Calculated properties

According to r2SCAN + spin-orbit coupling, Ba2Mg12Si7 (P-3) has a valence-band spin splitting of 0.00 meV, a spin-splitting parameter α of the valence band of 0.00 eV Å, a conduction-band spin splitting of 0.00 meV and a k-linear conduction-band spin-splitting coefficient of 0.00 eV Å.
According to r2SCAN + spin-orbit coupling, Ba8Sb4OF2 (I4/mmm) has a valence-band spin splitting of 0.00 meV, a spin-splitting parameter α of the valence band of 0.00 eV Å, a conduction-band spin splitting of 0.00 meV and a k-linear conduction-band spin-splitting coefficient of 0.00 eV Å.
According to r2SCAN + spin-orbit coupling, YSF (R-3m) has a valence-band spin splitting of 0.00 meV, a spin-splitting parameter α of the valence band of 0.00 eV Å, a conduction-band spin splitting of 0.00 meV and a k-linear conduction-band spin-splitting coefficient of 0.00 eV Å.
At the r2SCAN + spin-orbit coupling level, NaBaAgGeS4 (I-4) shows a valence-band spin splitting of 0.00 meV and a conduction-band spin splitting of 0.00 meV.
At the r2SCAN + spin-orbit coupling level, SeS (P1) shows a valence-band spin splitting of 15 meV, a spin-splitting parameter α of the valence band of 0.27 eV Å, a conduction-band spin splitting of 9 meV and a k-linear conduction-band spin-splitting coefficient of 0.17 eV Å.
At the r2SCAN + spin-orbit coupling level, PbPd(BO3)2 (R-3) shows a valence-band spin splitting of 0.00 meV, a spin-splitting parameter α of the valence band of 0.00 eV Å, a conduction-band spin splitting of 0.00 meV and a k-linear conduction-band spin-splitting coefficient of 0.00 eV Å.
According to r2SCAN + spin-orbit coupling, ordered RbNa0.5Li0.5Te (Ibam) has a valence-band spin splitting of 0.00 meV, a spin-splitting parameter α of the valence band of 0.00 eV Å, a conduction-band spin splitting of 0.00 meV and a k-linear conduction-band spin-splitting coefficient of 0.00 eV Å.
At the r2SCAN + spin-orbit coupling level, hedyphane (Ca2Pb3As3O12Cl) shows a valence-band spin splitting of 0.00 meV, a spin-splitting parameter α of the valence band of 0.00 eV Å, a conduction-band spin splitting of 0.00 meV and a k-linear conduction-band spin-splitting coefficient of 0.00 eV Å.
According to r2SCAN + spin-orbit coupling, C2PN3Cl4 (Cmcm) has a valence-band spin splitting of 0.00 meV, a spin-splitting parameter α of the valence band of 0.00 eV Å, a conduction-band spin splitting of 0.00 meV and a k-linear conduction-band spin-splitting coefficient of 0.00 eV Å.
According to r2SCAN + spin-orbit coupling, RaIF (P4/nmm) has a valence-band spin splitting of 0.00 meV, a spin-splitting parameter α of the valence band of 0.00 eV Å, a conduction-band spin splitting of 0.00 meV and a k-linear conduction-band spin-splitting coefficient of 0.00 eV Å.
According to r2SCAN + spin-orbit coupling, SrBiSe3 (C2/m) has a valence-band spin splitting of 0.00 meV, a spin-splitting parameter α of the valence band of 0.00 eV Å, a conduction-band spin splitting of 0.00 meV and a k-linear conduction-band spin-splitting coefficient of 0.00 eV Å.
According to r2SCAN + spin-orbit coupling, ZrSr2F8 (I-42m) has a valence-band spin splitting of 5 meV and a conduction-band spin splitting of 0.00 meV.